Mo3Ag (Pm-3n); r2SCAN; average volume per atom: 15.8 Å3/atom